Crystal, Space group, System, Theory, Remark, Result
AlN, -, "H–Ti defect pair (H(i)–Ti(Al)), net spin 0 μB at charge 0 and 1 μB at charge -1", r²SCAN, this method missed its lab check, transition level above valence band (0/-1) 3.82 eV; transition level below conduction band (0/-1) 1.09 eV
alpha-Al2O3, R-3c, "H–Ga defect pair (H(i)–Ga(Al)), net spin 0 μB at charge +1 and 1 μB at charge 0, in a metastable form at charge +1", DD-r2SCAN, "one charge is never the lowest (negative U); other motions may carry the capture; one vibration describes it poorly; from an extrapolated curve; such barriers missed their lab check, and real ones can be far lower", Marcus capture barrier (hole capture at charge 0) 0.36 eV
aqueous cleavage of the Si-O bond of Si(OSiH3)2(O⁻)-OSiH3 (a cluster model of SiO2 in an alkali) by water (helped by H3PO4), -, "3 further explicit waters, etchant at 1 mol/L, associative path", LC-ωPBE-D3(BJ)/SMD//B3LYP-D4, this method missed its lab check, "Gibbs energy of the reactant complex relative to the separated reactants (25 °C) -51.4 kJ/mol; Gibbs energy of the first intermediate relative to the separated reactants (adduct, 25 °C) -0.9 kJ/mol; Gibbs energy of the second transition state relative to the separated reactants (H transfer, 25 °C) -1.3 kJ/mol; Gibbs energy of the second intermediate relative to the separated reactants (adduct, 25 °C) -6.5 kJ/mol; Gibbs energy of the third intermediate relative to the separated reactants (adduct, 25 °C) -4.7 kJ/mol; Gibbs energy of the fourth transition state relative to the separated reactants (Si-O breaks, 25 °C) 3.1 kJ/mol"
polar Pca2₁ Hf0.5Zr0.5O2 containing Ba on 3.12% of cation sites together with compensating O-site vacancies on 1.56% of O sites, -, "clamped to the polar phase's (001) plane at 0% biaxial strain, in its own lowest orientation, one quasi-random Zr16Hf15BaO63 cell", HSE06 on r2SCAN+rVV10 geometries, not checked against measurements, theoretical band gap (counting any defect levels) 5.41 eV
C on O's site with added F near the interface of amorphous Al2O3 on amorphous InGaZnO4, -, 2.8 Å into the amorphous InGaZnO4 from interface 1, HSE06, one site in one model; the glass itself may hold the carrier; includes a wider rearrangement of the stack; an unsure charge correction; this method missed its lab check, transition level above valence band of amorphous InGaZnO4 (+5/+3) 2.57 eV
bilayer of GaSe-type GaInSe2 (Se-In-Ga-Se from the bottom) on ZrSe2 in AbC CaaC stacking, -, "sites lettered from the bottom, anions in capitals, strained to a common lattice", rev-vdW-DF2, not checked against measurements, electrostatic potential step (vacuum above minus below) 342.2 mV
amorphous In-Zn oxide (In:Zn = 1:2), -, "Zn atom (bonded to 3 O; to 4 O without the defect; 2.65 Å from the defect) at an O vacancy (charge +2; the missing O was bonded to 2 In and 2 Zn; nearest metals Zn at 2.2 Å, In at 2.5 Å, Zn at 2.6 Å, In at 2.6 Å and Zn at 3.3 Å)", HSE06 on r2SCAN geometries, such values missed their lab check; a learned potential made the glass, quadrupole coupling C_Q of ⁶⁷Zn 57.8 MHz
α-cristobalite SiO2(101) with 4.9 single silanols per nm², -, "band of the antisymmetric deformation of CH3 bonded to Si (6 modes per cell) at the reacting site before the step O-SiMe3* + GaMe3 → O-GaMe2* + SiMe4 (earlier: SiMe3(NMe2) binds at O-H and loses NMe2 as HNMe2), 1.6 nm² cell", r2SCAN+rVV10, not checked against measurements, "infrared intensity (per cell, field normal to the surface) 9.0 km/mol"
"initially bare Ir(100), after adsorbing 10.2 I per nm²", -, 1.18 nm² cell, r2SCAN+rVV10, "a rebuilt layer, which a real surface needn't reach", mean Bader charge before the modification (lifted surface Ir bonded to 6 I of the added atoms) -0.06 e; mean Bader charge after the modification (lifted surface Ir bonded to 6 I of the added atoms) 0.15 e
rock-salt PbSe, Fm-3m, "F on Se's site, in the growth that favours it most, with chemical potentials relative to the elements of -3.89 eV for F and -1.33 eV for Se", r2SCAN+rVV10 with HSE06 band edges + a hydrogenic model with r2SCAN's band mass, not checked against measurements, formation energy with Fermi level at valence band top (charge 0) 1.04 eV
polar orthorhombic (Pca21) HfO2 with C on 1.56% of the anion sites and compensating vacancies on 1.56% of the O sites, -, "stress-free, Hf32CO62 cell, single domain, axis 1 the long one and 3 along the polarization as counted from fluorite", r2SCAN+rVV10, not checked against measurements, elastic constant C44 91 GPa; elastic constant C55 88 GPa; elastic constant C66 124 GPa
TaN, P-6m2, interstitial Zn, r²SCAN, -, Bader charge of Zn 0.03 e; magnetic moment of Zn 0 μB; relaxation volume 15.4 Å³; shortest Zn-N distance 1.87 Å; shortest Zn-Ta distance 2.37 Å
BP (F-43m) with S on 1.56% of the P sites (6.7×10²⁰ cm⁻³), -, "periodic array of neutral dopants, at the undoped r2SCAN lattice, no spin-orbit coupling", r²SCAN, the same calculation in HSE06 missed its lab check, optical effective mass (undoped host with as many electrons in rigid bands) 0.376 m_e; unscreened plasma energy (undoped host with as many electrons in rigid bands) 1.57 eV
interstitial O near the interface of amorphous Al2O3 on bixbyite In2O3(001), -, "7.5 Å into the bixbyite In2O3 from interface 1, bonded to 1 In + 2 O at charge +2, bonded to 4 In at charge -2, Fermi level at the VBM of bixbyite In2O3, against O2 molecules", r²SCAN, one site in one model; the defect moves or rebonds away from this site; its depth differs with its charge; not checked against measurements, formation energy (charge -1) 3.42 eV; formation energy (charge -2) 4.80 eV
"In-Ga-Zn oxide (amorphous, 2:3:1 metal atomic ratio)", -, "Zn atom (neighbours O at 1.88, 1.97, 2.05, 2.08 and 2.50 Å; nearest metal In at 2.91 Å), defect-free, quenched sample 4", LAK ΔSCF on r2SCAN geometries, not checked against measurements; a learned potential made the glass, core-level Zn 2p binding-energy shift (relative to its element's mean in the defect-free film) 0.21 eV
surface reaction Ru(acac)2(CO)2* -> Ru(acac)(CO)2* + acac* on the (0001) surface of Ru precovered with 5.0 CH3 per nm², -, "1.59 nm² cell, acac: acetylacetonate", harmonic transition-state theory on RPBE//rev-vdW-DF2, "may be too fast, as any rise to the separated fragments isn't counted; the reactant is unbound in this method, so this means little", log10 of the forward rate constant in s⁻¹ (200 °C) 1.3; log10 of the forward rate constant in s⁻¹ (300 °C) 3.5; log10 of the forward rate constant in s⁻¹ (400 °C) 5.1
InN, -, Ca incorporated on the In sublattice, r2SCAN with HSE06 band edges, a further charge may be stable; this method missed its lab check, highest stable charge 0.00 e; lowest stable charge -1 e
the reactant complex of the gas-phase protolysis ReF6 + (CH3)2NNH2 → Re(CH3N(CH3)NH)F5 + HF, -, doublet, ωB97X-D3(BJ), -, entropy at 298 K and 1 bar relative to the separated reactants -189.5 J/(mol K); total Hirshfeld charge on the first reactant's atoms -0.33 e; net spin population on the first reactant's atoms 1.01
m-HfO2(-111) chlorinated to 9.2 Cl per nm², -, "top Hf atom (originally bonded to 4 O and 3 Cl) carrying 1 CNCH3, 1.31 nm² cell", r2SCAN+rVV10, includes the strain of a crowded layer, Bader charge of the Hf atom 2.53 e; total Bader charge of the ligands 0.08 e; outward displacement of the Hf atom 2.83 Å; length of the Hf atom's shortest bond to the surface 2.07 Å; number of the Hf atom's remaining bonds to the surface 3
β-Ga2O3, -, "Ca incorporated on the Ga sublattice, on the Ga site with 6 O neighbours at a mean 2.00 Å, net spin 1 μB at charge 0 and 0 μB at charge -1", HSE06, -, transition level above valence band (0/-1) 0.77 eV; transition level below conduction band (0/-1) 3.44 eV
amorphous oxide of Ga and Zn in the atomic ratio 5:1, -, "O atom (bonded to 2 Ga and 2 Zn; 2.87 Å from the defect) at interstitial H (charge +1; as a hydroxyl; nearest metals Ga at 2.4 Å, Ga at 2.5 Å, Ga at 2.9 Å, Ga at 3.0 Å and Ga at 3.0 Å)", HSE06 on r2SCAN geometries, "such values missed their lab check; a learned potential made the glass; the sign means little, as η is near 1", quadrupole coupling C_Q of ¹⁷O 2.27 MHz
Ge4Se3S, P-1, "Li incorporated on the Ge sublattice, an ordered alloy, on the 2i site with 1 S + 2 Se neighbours at a mean 2.53 Å, in the growth that favours it most, with chemical potentials relative to the elements of -2.18 eV for Li and 0 eV for Ge", r2SCAN+rVV10 with HSE06 band edges + a hydrogenic model with r2SCAN's band mass, not checked against measurements, formation energy with Fermi level at valence band top (charge 0) 1.02 eV
the reaction Ni(dmap)2* → Ni(dmap)* + dmap* on Ni/Si-terminated NiSi(111), -, dmap: 1-dimethylamino-2-propoxide, rev-vdW-DF2, this method puts whole depositions too far uphill, reaction energy (each species adsorbed separately) -1.16 eV
trivalent Si center back-bonded to two N atoms and one O atom near the Si(001)/Si4O5N2 interface, -, "1.9 Å into the amorphous Si4O5N2 from interface 1, total charge 0, reaction: Si-Cl + H2O → Si-OH + HCl", r2SCAN+rVV10, one path at one site in one model; not checked against measurements, energy of the initial state relative to the neutral passivated site alone and H2O in the gas -0.53 eV; energy of the final state relative to the neutral passivated site alone and H2O in the gas -0.92 eV